ZrTaNb$_4$ in C2/m was studied in r2SCAN, where its nearest-neighbour spacing d(Nb–Nb) equals 2.74 Å, its d$_{NN}$(Ta–Nb) equals 2.90 Å and its d$_{NN}$(Zr–Nb) equals 2.97 Å.